Si(100) 2×1 with both atoms of every dimer bearing one Cl, and F in place of 6.8 Cl per nm², simulation cell with a 1.18 nm² cross-section parallel to the surface by r²SCAN+rVV10 (remark: from a provisional projection) => initial-state average ICOHP of the back bonds to Si left unbroken, for surface Si that gains 1 added F neighbours -5.29 eV, mean ICOHP per intact Si–Si back bond in the modified surface, surface Si carrying 1 added F -5.50 eV